{"compound": "Pd5NiGe3", "space_group": "Amm2", "method": "r2SCAN+rVV10", "density of states within about 0.2 eV of the Fermi level [states/eV per atom]": 0.233}